Computed values

Calculations on KLuCr2O8 [P-3m1, #164] with r²SCAN yield an energy above hull of 0.0 meV/atom, a cohesive energy of 5.29 eV/atom and a density of 3.63 g/cm³. Calculations on SrLaPdPt [Amm2] with r²SCAN yield a calculated band gap with spin-orbit coupling of 0.00 eV. Calculations on C16H20MnN8O6 [P-1] with r2SCAN+rVV10 yield a field gradient Vzz (Mn) of -1.62 ×10²¹ V/m², a field gradient's asymmetry (Mn) of 0.17, a quadrupole coupling size (Mn) of 12.9 MHz and a highest NQR line (Mn) of 3.85 MHz. With r²SCAN, we obtain for Ba8NiAu2 [C2/m, #12] a states at Fermi level with spin-orbit coupling of 0.85 per eV per atom. With r2SCAN+rVV10, we obtain for Cs3NaIn2Br6 [C2/m, #12] a field gradient Vzz (Na) of 0.24 ×10²¹ V/m², a field gradient's asymmetry (Na) of 0.57, a quadrupole coupling size (Na) of 0.608 MHz, a highest NQR line (Na) of 0.320 MHz, a field gradient Vzz (In) of 1.68 ×10²¹ V/m² and a field gradient's asymmetry (In) of 0.25. With r2SCAN+U, we obtain for RaGdCuO2(BO3) [P4bm, #100] an electrons per atom (filled shells, B 2p) of 1.0, a band centre from the valence band top (filled shells, B 2p) of -4.69 eV, an electrons per atom (filled shells, O 2p) of 5.1 and a band centre from the valence band top (filled shells, O 2p) of -2.76 eV. Calculations on DyMgAg [P-62m, #189] with r²SCAN yield a reflectance (450 nm) of 57 %, a reflectance (550 nm) of 68 %, a reflectance (633 nm) of 68 % and a reflectance (650 nm) of 68 %. Calculations on Na3(NO3)(SO4)·H2O [P21/m] with r2SCAN+rVV10 yield a field gradient Vzz (N) of 0.177 ×10²¹ V/m², a field gradient's asymmetry (N) of 0.72, a quadrupole coupling size (N) of 0.088 MHz, a highest NQR line (N) of 0.081 MHz, a field gradient Vzz (S) of -0.69 ×10²¹ V/m² and a field gradient's asymmetry (S) of 0.99.